DFT results

When Hf3Ru2Ni (space group P4/mmm) is calculated with r²SCAN, the resistivity times mean free path, ρλ (along c) is 8.346 10⁻¹⁶ Ω m².
When Pt3Si2 (space group P-3m1) (on the lattice of Ir3Si2) is calculated with PBEsol, the resistivity times mean free path, ρλ (along c) is 8.190 10⁻¹⁶ Ω m².
When tetragonal Ag4Sc (space group I4/m, no. 87) is calculated with r²SCAN, the resistivity times mean free path, ρλ (along c) is 15.19 10⁻¹⁶ Ω m².
We ran r²SCAN on IrSn2 (space group I4/mcm) (on the lattice of CoSn2) and found that its resistivity times mean free path, ρλ (along c) is 19.77 10⁻¹⁶ Ω m².
When trigonal TiV2CN2 (space group P-3m1, no. 164) (on the lattice of TiNb2CN2) is calculated with r²SCAN, the resistivity times mean free path, ρλ (along c) is 11.72 10⁻¹⁶ Ω m².
When Ba2Ir (space group P63mc) is calculated with r²SCAN, the resistivity times mean free path, ρλ (along c) is 24.55 10⁻¹⁶ Ω m².
When tetragonal SrAg2P2 (space group I4/mmm, no. 139) (on the lattice of SrPd2P2) is calculated with r²SCAN, the resistivity times mean free path, ρλ (along c) is 59.19 10⁻¹⁶ Ω m².
We ran r²SCAN on Nb2Au (space group P4/nmm) and found that its resistivity times mean free path, ρλ (along c) is 13.15 10⁻¹⁶ Ω m².
We ran r²SCAN on tetragonal BaAgGaGe2 (space group I-4m2, no. 119) and found that its resistivity times mean free path, ρλ (along c) is 37.96 10⁻¹⁶ Ω m².
When tetragonal Sr2Cu (space group I4/mcm, no. 140) (on the lattice of Sr2Au) is calculated with PBEsol, the resistivity times mean free path, ρλ (along c) is 17.77 10⁻¹⁶ Ω m².
When SrMgSi4 (space group P6/mmm) is calculated with PBEsol, the resistivity times mean free path, ρλ (along c) is 18.50 10⁻¹⁶ Ω m².
We ran PBEsol on GeSi (space group P4/nmm) (on the lattice of PdSi) and found that its resistivity times mean free path, ρλ (along c) is 4.493 10⁻¹⁶ Ω m².
We ran PBEsol on Mg3Zr2Ru (space group P4/mmm) and found that its resistivity times mean free path, ρλ (along c) is 33.33 10⁻¹⁶ Ω m².
When trigonal Cu3Zn2Sb (space group P-3m1, no. 164) is calculated with r²SCAN, the resistivity times mean free path, ρλ (along c) is 6.381 10⁻¹⁶ Ω m².
When hexagonal SrPtAs (space group P63/mmc, no. 194) is calculated with PBEsol, the resistivity times mean free path, ρλ (along c) is 71.89 10⁻¹⁶ Ω m².
When BaCu2B2 (space group I4/mmm) is calculated with r²SCAN, the resistivity times mean free path, ρλ (along c) is 20.11 10⁻¹⁶ Ω m².
We ran r²SCAN on tetragonal MgTaZn (space group P4/nmm, no. 129) and found that its resistivity times mean free path, ρλ (along c) is 37.88 10⁻¹⁶ Ω m².
We ran SOGGA on tetragonal CaGeN (space group P4/nmm, no. 129) (remark: doubtful) and found that its resistivity times mean free path, ρλ (along c) is 104.4 10⁻¹⁶ Ω m².
When tetragonal La2Ni (space group I4/mcm, no. 140) is calculated with PBEsol, the resistivity times mean free path, ρλ (along c) is 13.22 10⁻¹⁶ Ω m².
We ran r²SCAN on hexagonal Be (space group P63/mmc, no. 194) and found that its resistivity times mean free path, ρλ (along c) is 23.53 10⁻¹⁶ Ω m².
When tetragonal TiRh2Li (space group P4/mmm, no. 123) (on the lattice of TiRh2Zn) is calculated with r²SCAN (remark: doubtful), the resistivity times mean free path, ρλ (along c) is 9.378 10⁻¹⁶ Ω m².
We ran PBEsol on tetragonal WMoPt2 (space group P4/mmm, no. 123) (on the lattice of WMoRh2) (remark: doubtful) and found that its resistivity times mean free path, ρλ (along c) is 7.967 10⁻¹⁶ Ω m².
When tetragonal Si3C2Ge (space group I-4m2, no. 119) is calculated with r²SCAN, the resistivity times mean free path, ρλ (along c) is 127.2 10⁻¹⁶ Ω m².
When tetragonal SrCu2In2 (space group I4/mmm, no. 139) is calculated with r²SCAN, the resistivity times mean free path, ρλ (along c) is 16.08 10⁻¹⁶ Ω m².